Simulation summary

| Compound | Space group | System | Method | Remark | Energy of formation [eV] |
|---|---|---|---|---|---|
| Ga3InTe4 | P3m1 | v_Te^{0} defect (site 1 of 4), 32-atom cell, from the pure elements | PBE+D3 | doubtful: it includes the strain energy of another functional's geometry | 1.61 |
| Zn2SSe | P3m1 | neutral Zn vacancy (next to 1 S and 3 Se), 36-atom cell, from the pure elements | GGA-PBEsol | - | 3.20 |
| diamond cubic elemental silicon | - | Si_i^{0} defect, 32-atom cell, from the pure elements | GGA-PBE | - | 3.75 |
| SiGe2N4 | P21/m | v_Si^{0} defect, 28-atom cell, from the pure elements | revPBE+D3(BJ) | doubtful: it includes the strain energy of another functional's geometry | 11.47 |
| antifluorite dilithium oxide | - | v_Li^{0} defect, 48-atom cell, Li-rich | GGA-PBE | - | 3.44 |
| Mo4SSe5Te2 | Pm | S_Te^{0} defect (site 1 of 2), 24-atom cell, from the pure elements | MACE-MPA-0+D3(BJ) (machine-learned potential) | - | -1.16 |
| IrNi3Si4 | Pm | neutral Si-on-Ir antisite, 32-atom cell, from the pure elements | PET-OMAD-S (machine-learned potential) | - | 2.44 |
| Co3PdSi8 | Cmmm | v_Si^{0} defect (next to 4 Co and 6 Si), 24-atom cell, from the pure elements | r²SCAN | - | 2.62 |
| C15 Pt2Ca | Fd-3m | B_i^{0} defect, 24-atom cell, Ca-rich | GGA-PBE | - | 1.74 |
| defect chalcopyrite CdAl2Te4 | I-4 | neutral Te-on-Al antisite (site 1 of 2), 35-atom cell, from the pure elements | PET-OMat-S (machine-learned potential) | - | 2.62 |
| chalcopyrite copper indium selenide | - | Cu_i^{0} defect, 32-atom cell, from the pure elements | GGA-PBE | - | 1.63 |
| In3AsSb2 | I-4m2 | neutral In vacancy (next to 4 Sb), 30-atom cell, from the pure elements | SevenNet-l3i5 (machine-learned potential) | - | 0.89 |
| Si2CGe | P-4m2 | v_Ge^{0} defect, 32-atom cell, from the pure elements | GGA-PBEsol | doubtful | -1.84 |
| BiSbSe3 | - | neutral Bi vacancy in a sheet, 35-atom cell, from the pure elements | revTPSS | doubtful: it includes the strain energy of another functional's geometry | 3.05 |
| HgZn3S3Se | P3m1 | neutral Se interstitial, 32-atom cell, from the pure elements | PET-OMat-S (machine-learned potential) | - | 1.97 |
| InGaPAs | R3m | neutral As-on-In antisite, 28-atom cell, from the pure elements | WC | doubtful: it includes the strain energy of another functional's geometry | 1.78 |